Simulation summary

We ran GGA-PBEsol on ordered Mg₀.₄Zn₀.₆O [Imm2] and found that its d_max from Zn to its first coordination shell is 1.984 Å. We ran GGA-PBE on Pt1 Sr1 Zn1 [Ima2] (+1.6% equibiaxial strain in (001)) and found that its d_max from Zn to its first coordination shell is 2.842 Å and its strain along the (001) plane normal is -1.330 %. We ran GGA-PBE on Mg6CdZnO8 [C2/m] (+2.25% uniaxial strain along [100]) and found that its d_max from Zn to its first coordination shell is 2.330 Å and its mean ε_trans is -0.445 %. When ordered Cd₀.₂₅Zn₀.₇₅S [Pm] (-0.8% equibiaxial strain in (100)) is calculated with GGA-PBEsol, the d_max from Zn to its first coordination shell is 2.346 Å and the strain along the (100) plane normal is 0.572 %. We ran GGA-PBEsol on Cd1 Ga3 O12 Sc3 Zn2 [Cm] (uniaxial [010] strain of -2%) and found that its d_max from Zn to its first coordination shell is 1.972 Å and its mean ε_trans is 0.672 %. We ran GGA-PBEsol on Al1 Cd1 Zn1 [P4mm] (uniaxial [110] strain of -3%) (remark: doubtful) and found that its d_max from Zn to its first coordination shell is 2.890 Å. When Cd5 S1 Se5 Zn1 [Pm] (uniaxial [010] strain of +2.4%) is calculated with GGA-PBE, the d_max from Zn to its first coordination shell is 2.528 Å and the mean ε_trans is -0.796 %. When ordered Mg₀.₇₅Cd₀.₁₂₅Zn₀.₁₂₅Se [Cmmm] (-0.5% equibiaxial strain in (100)) is calculated with DFT-LDA, the d_max from Zn to its first coordination shell is 2.676 Å and the strain along the (100) plane normal is 0.330 %.